Calculated properties

crystal, space group, system, functional, remark, result
"SiO₂(101) (α-cristobalite, 4.9 single silanols/nm²)", -, "band of the antisymmetric C-H stretch of CH3 bonded to O (2 modes per cell) at the reacting site after the step O-H* + SiMe3(OMe) → O-SiMe2(OMe)* + CH4, slab model with a cell area of 1.6 nm²", PBEsol, such values missed their lab check in r2SCAN+rVV10; the product may have lower forms, harmonic band position averaged over modes with intensities as weights 3020 cm-1
zinc-blende ZnS, F-43m, "Ag on Zn's site, net spin 1 μB at charge 0 and 0 μB at charge -1", r2SCAN, "from an extrapolated curve; such barriers missed their lab check, and real ones can be far lower", "classical activation energy for hole capture at charge -1, from the CC diagram 0.14 eV"
HfZrO₄, #7, "C_O-Hᵢ pair, at an O site coordinated by 2 Hf and 1 Zr (mean distance 2.11 Å), magnetic moment 1 μB in charge state 0 and 0 μB in charge state -1, metastable configuration in charge state -1", DD-r2SCAN, "one charge is never the lowest (negative U); such barriers missed their lab check, and real ones can be far lower", classical electron capture barrier at charge 0 from the configuration coordinate diagram 1.12 eV; Marcus barrier height for electron trapping at the defect with charge 0 0.81 eV
amorphous Si₃N₄ surface terminated with 4.3 NH₂ and 4.3 NH per nm², -, "etch step (*N)SiF3 + HCl(g) → *NH + SiClF3(g) (HCl breaking the last Si-N back bond; once the site has reacted with 2 HF), initial coordination shell of the reacting Si: 3 F at 1.57, 1.58 and 1.59 Å plus 1 N at 1.68 Å, scissile bond 1.68 Å, supercell area 1.16 nm²", HSE06-D3(BJ)//r2SCAN+rVV10, "r2SCAN+rVV10 missed its lab check on barriers; a higher saddle may lie on the way; a proton is already shared or passed in the adsorbed state; its edge-sharing tetrahedra may be unusually reactive; one patch of a glass that a learned potential made; one site of one small amorphous model; the reference surface relaxed to a lower form; the surface is metastable, as it has a lower form", intrinsic activation barrier (referenced to the adsorbed reactants) 3.30 eV
monoclinic HfO₂, #14, "Ag_Hf defect, q = 0, S = 1/2, approximately C1 symmetry", HSE06, -, total silver spin population 0.00 electrons; total hafnium spin population -0.03 electrons; total oxygen spin population 1.03 electrons
CH₂C(CH)CH₂* dissociating to CH₂C(C)CH₂* + H* on Al/Cu-terminated η2-CuAl(001) (b < c < a), -, -, r2SCAN+rVV10//rev-vdW-DF2, the same calculation in rev-vdW-DF2 missed its lab check, activation energy from the adsorbed reactant 1.49 eV
wurtzite GaN, -, "Li_Ga-Sn_Ga pair, charge 0, spin 1/2, about C1 symmetry, nucleus: N with 3 Ga at 1.94 to 1.95 Å and 1 Li at 2.34 Å, with the most spin", DD-PBE0 on HSE06 geometries, -, isotropic part of the nitrogen-14 hyperfine tensor 25.4 MHz; ¹⁴N dipolar HFCC A_dip (A∥ = A_iso + 2A_dip) 35.2 MHz; CQ(¹⁴N) 4.10 MHz; integrated spin magnetization in the atom's Voronoi volume 0.755 electrons
the reaction Ti(N(CH3)2)2Cl2* → Ti(N(CH3)2)2Cl* + Cl* on Si-terminated C54-TiSi2(111) precovered with 7.3 CH3 per nm², -, 1.36 nm² cell, optB88-vdW//rev-vdW-DF2, "the same calculation in rev-vdW-DF2 missed its lab check on clean surfaces' barriers; the layer has a lower arrangement that the search missed; the surface itself rearranges; counts from the reactant's rearranged layer; the top may be too high, as its layer is in a higher form than the reactant's; may include a further rebuilding of the surface", transition-state energy referenced to the vapour-phase reactant 0.75 eV
wurtzite ZnO, P63mc, "Li on Zn's site next to N on O's site, in its lowest form at each charge", r2SCAN, not checked against measurements, "P_min (q = -1, EF at VBM), lowest principal value of the elastic dipole tensor Pij (P > 0 for expansion) -2.6 eV; intermediate principal value of the elastic dipole tensor (positive = expansive) for charge state -1, Fermi level at the VBM -1.1 eV; elastic dipole tensor, max. principal value (q = -1, EF at VBM, > 0 for expansion) -1.1 eV"
aqueous-phase reaction in which peroxyacetic acid oxidizes the Ge-Ge bond of the germanium model cluster Ge(OH)F₂-GeH₃, -, "microsolvated by 3 additional H2O, c(etchant) = 1 mol/L, oxidation in multiple steps", r2SCAN-D4/SMD//B3LYP-D4, this method missed its lab check, "Gibbs free energy of the reactant complex relative to the separated reactants at 25 °C 20.8 kJ/mol; Gibbs energy of the first intermediate relative to the separated reactants (with the bond broken and nothing in its place, 25 °C) 38.3 kJ/mol; G_rel of Int2 (bond cleaved without replacement, T = 25 °C, isolated reactants as zero) 37.9 kJ/mol; Gibbs energy of the third transition state relative to the separated reactants (Ge-O forms, O-O breaks and 2 H transfers, 25 °C) 55.2 kJ/mol; ΔGPC relative to isolated reactants (T = 25 °C) -341.4 kJ/mol"
amorphous In-Zn oxide (In:Zn = 2:1), -, "O atom (bonded to 3 In at 2.04 to 2.15 Å), defect-free, quenched sample 3", LAK on r2SCAN geometries, such values missed their lab check; a learned potential made the glass, oxygen-17 quadrupolar coupling C_Q 2.47 MHz
fcc Cu symmetric tilt Σ5 (310)/[001] GB with Ca solute, -, 0.81 nm² per solute atom, r2SCAN, not checked against measurements, energy change on moving the solute from a substitutional site in bulk Cu to its most stable site on either fracture surface -3.05 eV
amorphous indium gallium zinc oxide with an atomic ratio of In:Ga:Zn = 3:2:1, -, "In atom (bonded to 5 O; 3.94 Å from the defect) at an O vacancy holding one H (charge -1; as H on metal; the missing O was bonded to 2 In, 1 Ga and 1 Zn; nearest metals Ga at 1.6 Å, In at 2.1 Å, In at 2.2 Å, Zn at 2.9 Å and Zn at 3.0 Å)", LAK on r2SCAN geometries, "such values missed their lab check, which had only other elements; a learned potential made the glass; it may ionize in a larger cell; metals trap two of the electrons, and in HSE06 such forms are almost never as stable as charge +1", C_Q(¹¹⁵In) 194 MHz
amorphous indium gallium zinc oxide with an atomic ratio of In:Ga:Zn = 2:1:2, -, "Ga atom (neighbours O at 1.83, 1.87 and 1.88 Å; H at 1.58 Å; nearest metal In at 3.04 Å; 1.58 Å from the defect) at an O vacancy holding one H (charge -1; as H on metal; the missing O was bonded to 1 Ga and 3 Zn; nearest metals Zn at 1.7 Å, Ga at 2.1 Å, Zn at 2.5 Å, Zn at 2.8 Å and In at 2.8 Å)", HSE06 ΔSCF on r2SCAN geometries, "not checked against measurements; a learned potential made the glass; it may ionize in a larger cell; metals trap two of the electrons, and in HSE06 such forms are almost never as stable as charge +1; without the cell's charged background, about 0.2 eV higher per unit of positive charge", Ga 2p core-level binding energy shift relative to the Ga average in the defect-free film -0.29 eV
amorphous indium gallium zinc oxide with an atomic ratio of In:Ga:Zn = 2:1:1, -, "Ga atom (with a share of the trapped electrons; neighbours O at 1.84, 1.96 and 2.04 Å; nearest metal In at 2.66 Å; 1.62 Å from the defect) at an O vacancy with one H 3.4 Å away (charge -1; as H on metal; the missing O was bonded to 3 In and 1 Zn; the metals nearest to the vacant site are Ga at 1.6 Å, In at 1.7 Å, In at 2.4 Å, Zn at 3.0 Å and In at 3.6 Å)", LAK on r2SCAN geometries, "such values missed their lab check; a learned potential made the glass; metals trap two of the electrons, and in HSE06 such forms are almost never as stable as charge +1", ⁷¹Ga QCC (C_Q) -26.9 MHz; asymmetry parameter η of the electric field gradient tensor 0.74
Co, P63/mmc, "He migration by the interstitial mechanism, ferromagnetic, in the fastest direction, along [001]", PBEsol + harmonic transition-state theory on rescaled RPBE geometries and vibrations, "not checked against measurements; rough, as the barrier is comparable to kT; most of the impurity would be trapped at vacancies, so a measured diffusivity would be lower", "common logarithm of the diffusion constant in m² s⁻¹ at 100 °C -7.2; common logarithm of the diffusion constant in m² s⁻¹ at 400 °C -7.1; common logarithm of the diffusion constant in m² s⁻¹ at 800 °C -7.1; diffusion Ea (local Arrhenius slope, 400 °C) 0.01 eV; common logarithm of the diffusion frequency factor D₀ in m²/s at 400 °C -7.0"
gaseous SI, -, name: sulfur monoiodide, binary-encounter-Bethe (BEB) theory on Hartree-Fock orbitals with an ωB97M-V threshold, this method missed its lab check, peak value of the total electron ionisation cross-section Q_ion 8.65 Å²
interstitial O near the interface of monoclinic HfO2(001) on amorphous SiO2, -, "0.3 Å into the monoclinic HfO2 from interface 2, bonded to 2 Si at charge +2, bonded to 2 Si at charge -2", r2SCAN, one site in one model; the defect moves or rebonds away from this site; the same calculation in HSE06 missed its lab check, "disproportionation energy U_eff for 2 D^q → D^(q+1) + D^(q−1), q = -1 -0.31 eV"
non-crystalline In-Zn oxide of metal composition In:Zn = 1:5, -, "O atom (bonded to 2 In and 1 Zn at 1.95 to 2.06 Å), quenched structure 3, no defects", LAK on r2SCAN geometries, such values missed their lab check; a learned potential made the glass, oxygen-17 quadrupolar coupling C_Q 4.99 MHz
"p(2×2)-reconstructed Si(100) (initially bare, buckled dimers) after an uptake of 10.2 Cl atoms nm⁻²", -, "one impact of a neutral 15 eV Ar atom, 0° incidence, line of flight 1.55 Å from Cl located 0.7 Å under the top and 1.81 Å from Cl located 1.9 Å under the top, surface temperature 0 K", r2SCAN molecular dynamics, "not checked against measurements; the total energy wasn't well conserved; one trajectory, not a mean", final kinetic energy of the scattered Ar atom 0.81 eV; percentage of initial kinetic energy retained by the reflected argon 5.4 %
gas-phase abstraction Sc(Me-amd)Cp2 + OH → Sc(CH3NC(CH2)NCH3)Cp2 + H2O, -, "Me-amd: N,N'-dimethylacetamidinate", ωB97X-D3(BJ), -, 298 K reaction entropy at 1 bar -3.9 J/(mol K); ΔZPE_rxn -2.0 kJ/mol
(001) facet of monoclinic ZrO₂ hydroxylated to 7.5 bridging OH sites per nm², -, "band of the O-H stretch of OH bonded to two Zr (one mode per cell) at the reacting site before the step O-H* + SiMe3(NMe2) → O-SiMe3* + HNMe2, slab model with a cell area of 1.1 nm²", r2SCAN+rVV10, not checked against measurements, "integrated IR absorption intensity per cell, polarised along the surface normal 11 km/mol"
bare Ta(110), -, "Si atom (in ClSi; bonded to Cl, and to 4 Ta of the surface) of reacted SiHCl3 (split into ClSi (on Ta), H (on Ta) and 2 × Cl (on Ta)), coverage 0.81 per nm²", r2SCAN on r2SCAN+rVV10 geometries, other products may be lower, "net Bader charge of the silicon atom in the ground state 0.06 e; q_Bader(Si) with the core hole (hole charge included) -0.44 e; number of electrons gained by the adsorbate on core-hole formation from Bader analysis, which overestimates the charge transfer 1.27"
amorphous Ga-Zn oxide (Ga:Zn = 1:1), -, "Ga atom (bonded to 4 O; 2.37 Å from the defect) at interstitial H (charge +1; as a hydroxyl; nearest metals Ga at 2.4 Å, Zn at 2.6 Å, Ga at 3.2 Å, Zn at 3.4 Å and Zn at 3.6 Å)", r2SCAN, "not checked against measurements; a learned potential made the glass; includes a lasting rearrangement of the glass; without the cell's charged background, about 0.2 eV higher per unit of positive charge; with the core hole its sign may differ", Ga 1s XPS binding energy shift (initial-state approximation) referenced to the mean of all Ga sites in the defect-free film -0.08 eV; initial-state ΔBE(Ga 1s) vs. the same atom without the defect 0.11 eV